Simulation summary

- Li2InBi (space group No. 225): r2SCAN+rVV10 density 6.46 g/cm³, energy above competing phases 33 meV/atom, cohesive energy 2.50 eV/atom, states at Fermi level 0.05 per eV per atom
- Y3Zn11 (space group No. 71): r²SCAN density 6.71 g/cm³, energy above competing phases -1 meV/atom, cohesive energy 2.42 eV/atom, states at Fermi level 0.41 per eV per atom
- h-boron nitride: r2SCAN+rVV10 density 2.33 g/cm³, energy above competing phases -1250 meV/atom, cohesive energy 6.96 eV/atom; vs measured: density 2.255 g/cm³ (hexagonal, specific gravity), cohesive energy 6.6 eV per atom (hexagonal)
- CsPa2S6 (space group P4/mmm): r2SCAN+rVV10 density 4.55 g/cm³, energy above competing phases 210 meV/atom, cohesive energy 5.17 eV/atom, states at Fermi level 0.43 per eV per atom
- Cd2TeI2 (space group No. 119): r2SCAN+rVV10 density 5.21 g/cm³, energy above competing phases 25 meV/atom, cohesive energy 2.22 eV/atom
- AgScO2 (space group P63/mmc): r2SCAN+rVV10 density 5.63 g/cm³, energy above competing phases -24 meV/atom, cohesive energy 5.80 eV/atom
- RbLiWO4 (space group No. 7): r²SCAN density 4.25 g/cm³, energy above competing phases -10 meV/atom, cohesive energy 5.50 eV/atom
- Li2TiNb3N6 (space group Pmm2): r²SCAN density 5.96 g/cm³, energy above competing phases 19 meV/atom, cohesive energy 6.00 eV/atom, states at Fermi level 0.24 per eV per atom
- CsAgIBr (space group No. 63): r2SCAN+rVV10 density 5.11 g/cm³, energy above competing phases 23 meV/atom, cohesive energy 2.86 eV/atom
- NaBeN (space group No. 187): r2SCAN+rVV10 density 2.57 g/cm³, energy above competing phases 79 meV/atom, cohesive energy 3.97 eV/atom
- La3CdO (space group No. 221): r²SCAN density 6.89 g/cm³, energy above competing phases -41 meV/atom, cohesive energy 4.56 eV/atom, states at Fermi level 0.67 per eV per atom
- LaCuBeSi2 (space group No. 119): r²SCAN density 5.37 g/cm³, energy above competing phases 22 meV/atom, cohesive energy 4.70 eV/atom, states at Fermi level 0.23 per eV per atom
- GaOF (space group Pmn21): rev-vdW-DF2 density 5.37 g/cm³, energy above competing phases 31 meV/atom
- Lu3Al5C6 (space group No. 157): r2SCAN+rVV10 density 6.79 g/cm³, cohesive energy 6.09 eV/atom
- Pd2PtH2 (space group No. 9): r²SCAN density 12.95 g/cm³, cohesive energy 3.77 eV/atom, states at Fermi level 0.257 per eV per atom
- ZrRuH3 (space group No. 221): r²SCAN density 7.40 g/cm³, energy above competing phases 222 meV/atom, cohesive energy 4.03 eV/atom, states at Fermi level 0.71 per eV per atom
- CsPd5BiS2 (space group No. 123): r2SCAN+rVV10 density 8.53 g/cm³, energy above competing phases 40 meV/atom, cohesive energy 4.05 eV/atom, states at Fermi level 0.36 per eV per atom
- (NO2)H4F5 (space group No. 5): optB86b-vdW density 1.82 g/cm³, energy above competing phases 35 meV/atom
- layered perovskite strontium pyroniobate (space group No. 36): r²SCAN density 5.15 g/cm³, energy above competing phases -9 meV/atom, cohesive energy 6.50 eV/atom; vs measured: density 5.1 g/cm³ (X-ray density)
- Ca3Cu2Be2As4 (space group P-3m1): r2SCAN+rVV10 density 4.52 g/cm³, energy above competing phases 25 meV/atom, cohesive energy 4.02 eV/atom, states at Fermi level 0.03 per eV per atom
- BaAuIn3 (space group No. 107): r²SCAN density 8.09 g/cm³, energy above competing phases -20 meV/atom, cohesive energy 3.15 eV/atom, states at Fermi level 0.39 per eV per atom
- Pt2AlSbO8 (space group No. 44): r²SCAN density 8.74 g/cm³, energy above competing phases 0 meV/atom, cohesive energy 4.82 eV/atom
- tin(II) bromide iodide (SnIBr) (space group No. 14): rev-vdW-DF2 density 5.18 g/cm³, energy above competing phases 20 meV/atom
- Cs2RbSbO3 (space group No. 198): r²SCAN density 4.50 g/cm³, energy above competing phases 15 meV/atom, cohesive energy 3.51 eV/atom
- SrCa2I6 (space group P312): r2SCAN+rVV10 density 4.08 g/cm³, energy above competing phases 44 meV/atom, cohesive energy 3.51 eV/atom
- dithallium sulfide (Tl2S) (space group No. 164): r2SCAN+rVV10 density 8.13 g/cm³, energy above competing phases 18 meV/atom, cohesive energy 2.99 eV/atom, states at Fermi level 0.06 per eV per atom; vs measured: Tl2S (R-3): density 8.39 g/cm³ (298 K), cohesive energy 2.52 eV per atom (heats of formation)
- BiTaO2F4 (space group No. 62): r²SCAN density 7.35 g/cm³, cohesive energy 5.30 eV/atom
- NaC8 (space group No. 191): r²SCAN density 2.06 g/cm³, energy above competing phases 4 meV/atom, cohesive energy 6.88 eV/atom, states at Fermi level 0.20 per eV per atom
- Ba2LuBiO6 (space group R-3): r²SCAN density 8.09 g/cm³, energy above competing phases -98 meV/atom, cohesive energy 5.45 eV/atom
- NaZn4Al (space group P-6m2): r²SCAN density 5.04 g/cm³, energy above competing phases 44 meV/atom, cohesive energy 1.79 eV/atom, states at Fermi level 0.31 per eV per atom
- Bi(BF4)F2 (space group No. 4): r2SCAN+rVV10 density 5.50 g/cm³, energy above competing phases -1 meV/atom, cohesive energy 4.64 eV/atom
- GdOsH8 (space group I4mm): r²SCAN density 7.11 g/cm³, energy above competing phases 103 meV/atom, cohesive energy 3.32 eV/atom, states at Fermi level 0.11 per eV per atom